DFT results

compound	symmetry	system	functional	vacuum work function [eV]
Al2 Ba3 Si2(010) surface	Immm	10.2 Å thick	vdW-DF-cx	1.29
AgSe	-	(110) film, about 10 Å thick, with S for the outermost Se	r2SCAN+SOC	6.06